When Nd2Zn3Tl3 (Pmmm) (-0.8% biaxial strain in the (010) plane) is calculated with DFT (PBE), the density of states within about 0.2 eV of the Fermi energy is 1.261 states/eV per atom, the spin polarisation near the Fermi level is 42.14 %, the maximum local spin moment is 3.173 μ_B, the ΔE vs. the undeformed cell is 0.704 meV per atom and the mean in-plane normal stress in the tension-positive convention is -0.555 GPa.
We ran SCAN on B2 AlPd (Pm-3m) and found that its density of states within about 0.2 eV of the Fermi energy is 0.298 states/eV per atom, its isotropic shear modulus μ (Hill approximation) is 65.67 GPa, its Hill Young's modulus EH is 175.4 GPa, its c11 is 229.8 GPa, its c12 is 151.9 GPa and its c44 is 93.14 GPa.
When V₃Ti₃C₄ (P3m1, no. 156) is calculated with DFT-LDA (remark: doubtful), the density of states within about 0.2 eV of the Fermi energy is 0.684 states/eV per atom and the maximum local spin moment is 0.392 μ_B.
In experiments on NiLa2O4 (phase not stated), the ordered moment is 1.68 μB (for Ni, neutron diffraction). When K2NiF4-type NiLa₂O₄ is calculated with DFT (PBEsol), the density of states within about 0.2 eV of the Fermi energy is 0.468 states/eV per atom, the spin polarisation near the Fermi level is -68.61 % and the maximum local spin moment is 0.592 μ_B.
When MoNbN₂ (R3̄m, no. 166) is calculated with DFT (r2SCAN), the density of states within about 0.2 eV of the Fermi energy is 0.661 states/eV per atom and the mean magnitude of the group velocity on the Fermi surface is 5.440 10⁵ m/s.
When AlMo (Cmmm, no. 65) (uniaxially strained by +3% along [100]) is calculated with rSCAN, the density of states within about 0.2 eV of the Fermi energy is 0.569 states/eV per atom.
We ran r2SCAN+rVV10 on MoTiSe₂Te₂ (P3m1, no. 156) (at the lattice parameters of WMoSe₂Te₂) and found that its density of states within about 0.2 eV of the Fermi energy is 0.282 states/eV per atom.
When NiCoPd₂Ge₂ (P6̄m2, no. 187) is calculated with DFT (r2SCAN), the density of states within about 0.2 eV of the Fermi energy is 0.564 states/eV per atom.
When InPtLi₂ (F4̄3m, no. 216) is calculated with DFT (r2SCAN), the density of states within about 0.2 eV of the Fermi energy is 0.338 states/eV per atom, the mean magnitude of the group velocity on the Fermi surface is 9.204 10⁵ m/s, the isotropic shear modulus μ (Hill approximation) is 24.61 GPa, the Hill Young's modulus EH is 66.98 GPa, the c11 is 92.01 GPa and the c12 is 74.30 GPa.
When Pd₃Co₅ (Pm, no. 6) ((100)-plane biaxial strain: +1%) is calculated with DFT (r2SCAN), the density of states within about 0.2 eV of the Fermi energy is 0.699 states/eV per atom, the spin polarisation near the Fermi level is -60.09 % and the maximum local spin moment is 2.048 μ_B.
When Au3CuSn4 (P2/m) (+1.5% uniaxial strain along [001]) is calculated with DFT (PBEsol), the density of states within about 0.2 eV of the Fermi energy is 0.335 states/eV per atom, the ΔE vs. the undeformed cell is 0.467 meV per atom and the σ (uniaxial, tension positive) is 0.514 GPa.
We ran AM05 on PbNbO3 (Pm-3m) (on the lattice of PbTiO3) and found that its density of states within about 0.2 eV of the Fermi energy is 0.355 states/eV per atom.